| Formula | Case | Method | Remark | Result |
|---|---|---|---|---|
| hydrogen interstitial (H_i) in a-In-Sn-Zn-O with In:Sn:Zn = 3:1:2 | 145-atom sample no. 3 | HSE06 (relaxed in HSE06) + transition-state theory with r2SCAN prefactors | a learned potential made the glass; the activation energy is too high, to judge by measurements on In-Ga-Zn oxides | activation energy Ea for diffusion of the defect with charge +1 between 100 and 400 °C 1.12 eV; log10 of the frequency factor D0 for diffusion in cm²/s, charge +1, 100–400 °C -1.3 |
| interstitial hydrogen in amorphous indium magnesium oxide (In:Mg = 5:1) | 145-atom sample no. 2 | HSE06 + transition-state theory with r2SCAN prefactors | a learned potential made the glass; the activation energy is too high, to judge by measurements on In-Ga-Zn oxides | activation energy Ea for diffusion of the defect with charge +1 between 100 and 400 °C 1.48 eV; log10 of the frequency factor D0 for diffusion in cm²/s, charge +1, 100–400 °C -0.9 |
| V_O in a-In-Ga-Zn-O (In:Ga:Zn = 2:1:1) | 171-atom sample no. 2 | HISS + transition-state theory with r2SCAN prefactors | a learned potential made the glass; not checked against measurements; corrected for the glass's own relaxation | activation energy Ea for diffusion of the defect with charge +2 between 100 and 400 °C 1.27 eV; log10 of the frequency factor D0 for diffusion in cm²/s, charge +2, 100–400 °C 0.0 |
| hydrogen interstitial (H_i) in a-In-Ga-Zn-O with In:Ga:Zn = 4:1:1 | 174-atom sample no. 7 | r2SCAN + transition-state theory | a learned potential made the glass; the activation energy is too high, to judge by measurements; corrected for the glass's own relaxation | activation energy Ea for diffusion of the defect with charge +1 between 100 and 400 °C 0.79 eV; log10 of the frequency factor D0 for diffusion in cm²/s, charge +1, 100–400 °C -2.7 |
| interstitial hydrogen in amorphous indium silicon oxide (In:Si = 14:1) | 152-atom sample no. 2 | r2SCAN + transition-state theory | a learned potential made the glass; the activation energy is too high, to judge by measurements on In-Ga-Zn oxides | activation energy Ea for diffusion of the defect with charge +1 between 100 and 400 °C 1.12 eV; log10 of the frequency factor D0 for diffusion in cm²/s, charge +1, 100–400 °C -2.0 |
| hydrogen interstitial (H_i) in a-In-Ga-Sn-O with In:Ga:Sn = 4:1:1 | 155-atom sample no. 3 | r2SCAN + transition-state theory | a learned potential made the glass; the activation energy is too high, to judge by measurements on In-Ga-Zn oxides; the highest saddle's energy is only estimated | activation energy Ea for diffusion of the defect with charge +1 between 100 and 400 °C 1.24 eV; log10 of the frequency factor D0 for diffusion in cm²/s, charge +1, 100–400 °C -2.0 |
| interstitial hydrogen in amorphous indium germanium oxide (In:Ge = 5:1) | 155-atom sample no. 6 | HSE06 (relaxed in HSE06) + transition-state theory with r2SCAN prefactors | a learned potential made the glass; the activation energy is too high, to judge by measurements on In-Ga-Zn oxides | activation energy Ea for diffusion of the defect with charge +1 between 100 and 400 °C 1.04 eV; log10 of the frequency factor D0 for diffusion in cm²/s, charge +1, 100–400 °C -1.4 |
| V_O in amorphous Ga-Zn-O (Ga:Zn = 5:1 at. ratio) | 174-atom sample no. 4 | HSE06 (relaxed in HSE06) + transition-state theory with r2SCAN prefactors | a learned potential made the glass; not checked against measurements; corrected for the glass's own relaxation | activation energy Ea for diffusion of the defect with charge +2 between 100 and 400 °C 1.63 eV; log10 of the frequency factor D0 for diffusion in cm²/s, charge +2, 100–400 °C -1.7 |